Simulation summary

- F₄₈PbS₇Sn₃₂ [R3]: optB86b-vdW density 5.07 g/cm^3, decomposition energy (negative if stable) 75 meV atom⁻¹
- BeCN₂ [Pnma]: r2SCAN density 2.15 g/cm^3, decomposition energy (negative if stable) 43 meV atom⁻¹, cohesive energy per atom 5.79 eV/atom
- InLaSb [P4/nmm], without spin polarization: r²SCAN+rVV10 density 6.47 g/cm^3, cohesive energy per atom 4.19 eV/atom, Fermi-level density of states 0.265 per eV per atom
- Te₂Th [P3̄m1]: r²SCAN+rVV10 density 6.74 g/cm^3, decomposition energy (negative if stable) 79 meV atom⁻¹, cohesive energy per atom 5.13 eV/atom
- N₈Si₅Ti [P6̄]: r2SCAN density 3.34 g/cm^3, decomposition energy (negative if stable) 60 meV atom⁻¹, cohesive energy per atom 6.03 eV/atom
- Cu₂MgNa₂Se₆Si₂ [C2]: r²SCAN+rVV10 density 4.18 g/cm^3, decomposition energy (negative if stable) 42 meV atom⁻¹, cohesive energy per atom 3.72 eV/atom
- GeNb2Te4 [P21/c]: r²SCAN+rVV10 density 6.90 g/cm^3, decomposition energy (negative if stable) -27 meV atom⁻¹, cohesive energy per atom 4.50 eV/atom
- Mn₄NiO₅ [I4/m]: r²SCAN+U density 5.63 g/cm^3, decomposition energy (negative if stable) 23 meV atom⁻¹
- Ag₂AlTe₃ [Cc]: r2SCAN density 5.61 g/cm^3, decomposition energy (negative if stable) 50 meV atom⁻¹, cohesive energy per atom 2.96 eV/atom, Fermi-level density of states 0.55 per eV per atom
- N₆TaW₃ [P6₃/mcm]: r2SCAN density 12.14 g/cm^3, decomposition energy (negative if stable) -30 meV atom⁻¹, cohesive energy per atom 6.84 eV/atom, Fermi-level density of states 0.15 per eV per atom
- CsSi₄Te₄Zr₄ [Cmmm]: r2SCAN density 5.23 g/cm^3, decomposition energy (negative if stable) -18 meV atom⁻¹, cohesive energy per atom 4.92 eV/atom, Fermi-level density of states 0.26 per eV per atom
- HfO₄Sn [Amm2]: r2SCAN density 8.10 g/cm^3, cohesive energy per atom 6.31 eV/atom